First-principles data

We ran GGA-PBEsol on Ga2PN [P4/mmm, no. 123] (remark: without LO-TO splitting) and found that its highest Γ-point phonon frequency is 389 cm⁻¹.